PET-OMat-S (machine-learned potential) gives ScNi2TaO6 (space group R3) (remark: without LO-TO splitting) a highest zone-center phonon of 754 cm-1.